Task: estimate the r2SCAN result for hexagonal Y<sub>3</sub>InN in P6<sub>3</sub>/mmc, #194 (remark: metallic, and in good metals electrons carry most of the heat).
Answer: bulk-to-shear modulus ratio 1.52, P-wave velocity V<sub>P</sub> 4.85 km s⁻¹, S-wave velocity V<sub>S</sub> 2.88 km s⁻¹, Debye-averaged speed of sound 3.19 km s⁻¹, Debye temperature θ<sub>D</sub> 333 K and κ<sub>L</sub>,min 0.73 W/m-K

Q: What does r2SCAN+rVV10 give for cubic SrLa<sub>6</sub>Te<sub>8</sub> in Fm-3m, #225 (remark: metallic, and in good metals electrons carry most of the heat)?
A: The bulk-to-shear modulus ratio is 1.92, the P-wave velocity V<sub>P</sub> is 3.77 km s⁻¹, the S-wave velocity V<sub>S</sub> is 2.09 km s⁻¹, the Debye-averaged speed of sound is 2.33 km s⁻¹, the Debye temperature θ<sub>D</sub> is 210 K and the κ<sub>L</sub>,min is 0.41 W/m-K.

Q: What does r2SCAN+rVV10 give for tetragonal Ag<sub>2</sub>AuS<sub>2</sub> in I4/mmm, #139 (remark: metallic, and in good metals electrons carry most of the heat)?
A: The bulk-to-shear modulus ratio is 4.60, the P-wave velocity V<sub>P</sub> is 3.22 km s⁻¹, the S-wave velocity V<sub>S</sub> is 1.32 km s⁻¹, the Debye-averaged speed of sound is 1.50 km s⁻¹, the Debye temperature θ<sub>D</sub> is 163 K and the κ<sub>L</sub>,min is 0.44 W/m-K.

Q: What does r2SCAN give for tetragonal Pd<sub>5</sub>BiAs in P4/mmm, #123 (remark: metallic, and in good metals electrons carry most of the heat)?
A: The bulk-to-shear modulus ratio is 5.61, the P-wave velocity V<sub>P</sub> is 3.91 km s⁻¹, the S-wave velocity V<sub>S</sub> is 1.48 km s⁻¹, the Debye-averaged speed of sound is 1.68 km s⁻¹, the Debye temperature θ<sub>D</sub> is 195 K and the κ<sub>L</sub>,min is 0.58 W/m-K.

Task: estimate the r2SCAN result for tetragonal Ca<sub>2</sub>Pd<sub>4</sub>InAs<sub>3</sub> in P-4m2, #115 (remark: metallic, and in good metals electrons carry most of the heat).
Answer: bulk-to-shear modulus ratio 3.68, P-wave velocity V<sub>P</sub> 4.26 km s⁻¹, S-wave velocity V<sub>S</sub> 1.90 km s⁻¹, Debye-averaged speed of sound 2.15 km s⁻¹, Debye temperature θ<sub>D</sub> 237 K and κ<sub>L</sub>,min 0.62 W/m-K

Q: What does r2SCAN give for Nd4Os6O19 in I23?
A: The bulk-to-shear modulus ratio is 1.98, the P-wave velocity V<sub>P</sub> is 4.64 km s⁻¹, the S-wave velocity V<sub>S</sub> is 2.55 km s⁻¹, the Debye-averaged speed of sound is 2.84 km s⁻¹, the Debye temperature θ<sub>D</sub> is 366 K and the κ<sub>L</sub>,min is 1.0 W/m-K.

Task: estimate the r2SCAN result for Ca2LaZn2 in Cmcm (remark: metallic, and in good metals electrons carry most of the heat).
Answer: bulk-to-shear modulus ratio 1.76, P-wave velocity V<sub>P</sub> 3.65 km s⁻¹, S-wave velocity V<sub>S</sub> 2.08 km s⁻¹, Debye-averaged speed of sound 2.31 km s⁻¹, Debye temperature θ<sub>D</sub> 225 K and κ<sub>L</sub>,min 0.47 W/m-K

Task: estimate the r2SCAN+rVV10 result for rhombohedral RbBS<sub>2</sub> in R-3c, #167.
Answer: bulk-to-shear modulus ratio 3.70, P-wave velocity V<sub>P</sub> 3.22 km s⁻¹, S-wave velocity V<sub>S</sub> 1.43 km s⁻¹, Debye-averaged speed of sound 1.62 km s⁻¹, Debye temperature θ<sub>D</sub> 161 K and κ<sub>L</sub>,min 0.38 W/m-K

Q: What does r2SCAN give for monoclinic Tm<sub>2</sub>Mo<sub>3</sub>Si<sub>4</sub> in P2<sub>1</sub>/c, #14 (remark: metallic, and in good metals electrons carry most of the heat)?
A: The bulk-to-shear modulus ratio is 1.58, the P-wave velocity V<sub>P</sub> is 6.16 km s⁻¹, the S-wave velocity V<sub>S</sub> is 3.61 km s⁻¹, the Debye-averaged speed of sound is 4.01 km s⁻¹, the Debye temperature θ<sub>D</sub> is 470 K and the κ<sub>L</sub>,min is 1.2 W/m-K.

Task: estimate the r2SCAN result for hexagonal Ba<sub>3</sub>Sr<sub>3</sub>In<sub>2</sub>Ga in P-62m, #189 (remark: metallic, and in good metals electrons carry most of the heat).
Answer: bulk-to-shear modulus ratio 2.37, P-wave velocity V<sub>P</sub> 2.65 km s⁻¹, S-wave velocity V<sub>S</sub> 1.38 km s⁻¹, Debye-averaged speed of sound 1.54 km s⁻¹, Debye temperature θ<sub>D</sub> 132 K and κ<sub>L</sub>,min 0.25 W/m-K

Task: estimate the r2SCAN result for orthorhombic MgScAlO<sub>4</sub> in Imma, #74.
Answer: bulk-to-shear modulus ratio 1.74, P-wave velocity V<sub>P</sub> 9.55 km s⁻¹, S-wave velocity V<sub>S</sub> 5.44 km s⁻¹, Debye-averaged speed of sound 6.05 km s⁻¹, Debye temperature θ<sub>D</sub> 823 K and κ<sub>L</sub>,min 2.4 W/m-K

Task: estimate the r2SCAN result for hexagonal Na<sub>2</sub>LiAu<sub>3</sub> in P6<sub>3</sub>/mmc, #194 (remark: metallic, and in good metals electrons carry most of the heat).
Answer: bulk-to-shear modulus ratio 2.35, P-wave velocity V<sub>P</sub> 3.10 km s⁻¹, S-wave velocity V<sub>S</sub> 1.61 km s⁻¹, Debye-averaged speed of sound 1.81 km s⁻¹, Debye temperature θ<sub>D</sub> 201 K and κ<sub>L</sub>,min 0.49 W/m-K